DFT results

diamond(100)-(2×1), with one H on each dimer atom, after adsorbing 1.0 O per nm², 1.01 nm² cell by RPBE//r²SCAN+rVV10 (remark: a rebuilt layer, which a real surface needn't reach; r2SCAN+rVV10 missed its lab check on level shifts) -> shift of the vacuum level from the unmodified surface (against the potential deep in the slab) 0.24 eV
an O vacancy with added F near the interface of amorphous Al2O3 on amorphous SiO2, 1.7 Å into the amorphous SiO2 from interface 1 by HISS (remark: one site in one model; a metastable level in HSE06; includes a wider rearrangement of the stack; the same calculation in HSE06 missed its lab check) -> transition level above valence band of amorphous Al2O3 (0/-1) 4.02 eV
bare (0001)-oriented Ru, band of the antisymmetric C-H stretch of CH3 bonded to three Ru (4 modes per cell) at the reacting site before the step AlMe2* → AlMe* + Me* (earlier: AlMe3 monomer dissociates at its bond to Me), in-plane cell area of 1.0 nm² by r²SCAN+rVV10 (remark: one Me had left the Al atom beforehand, which the equation doesn't show; other bonds also changed, which the equation doesn't show) -> mean length of the stretching bonds 1.116 Å, Cartesian force constant between the bond's two atoms (along the bond) 24.7 eV/Å²
H* on Si-terminated NbSi2(10-12) with Cl preadsorbed at a coverage of 9.1 nm⁻², in-plane cell area 1.53 nm² by rev-vdW-DF2 (remark: the surface itself rearranges; the layer rearranges into a lower form than its reference; the layer has a lower arrangement that the search missed; the search may have missed a lower arrangement of the layer; may include a further rebuilding of the surface) -> shortest bond from adsorbate H to surface Si 1.76 Å, shortest bond from adsorbate H to surface Nb 1.88 Å
the first transition state in the aqueous cleavage of the Si-N bond of Si(NH2)3-NHBH2 (a cluster model of SiBN) by HF2⁻, 3 further explicit waters, etchant at 1 mol/L, associative path; at this point: Si-F forms and H transfer by B3LYP-D4/C-PCM -> Si-N distance (bond to the leaving group) 1.810 Å, magnitude of the imaginary frequency 86 cm-1, Si-F distance (forming bond) 2.081 Å, angle between the forming bond and the bond to the leaving group 178 degrees
interfacial Re in the Cu(111)/N-TaN(0001) coincidence interface (N-terminated TaN, WC structure type), solute coverage 1 atom per 0.66 nm², 4:3 coincidence cell, 30° rotation, TaN strained -0.6% and -0.6% by RPBE (remark: the same calculation in r2SCAN missed its lab check; an idealized interface, with no sites tried inside the TaN; the fracture surfaces are metastable) -> Rice-Wang change in the work of separation per solute atom (negative if embrittling) (solute on the Cu fracture surface) 1.03 eV
amorphous SiO_x network with stoichiometry x = 1.5 (represented by Si44O66), one triplet O2 molecule, most favorable site in one cell, center to nearest glass atom 2.99 Å before insertion, shortest contact after insertion 2.99 Å for O–O by r²SCAN on r²SCAN+rVV10 geometries (remark: not checked against measurements; the glass is a bond-switching model; the search can miss sites where the gas takes an electron or reacts) -> solution energy (from the free gas, negative if bound) -0.09 eV
GaN (gallium nitride), interstitial H atom paired with a Li substitutional on Ga (H_i–Li_Ga), charge +1, spin 1, about Cs symmetry, nucleus: N with 3 Ga at 1.95 to 1.99 Å and 1 Li at 2.05 Å, with the most spin, mean of 2 alike by PBEsol on HSE06 geometries -> isotropic ¹⁴N hyperfine coupling a 5.37 MHz, axial ¹⁴N hyperfine coupling b (A∥ = a + 2b) 8.54 MHz, quadrupole coupling eQVzz/h of ¹⁴N 0.84 MHz, net spin on the atom (in its Voronoi cell) 0.404 electrons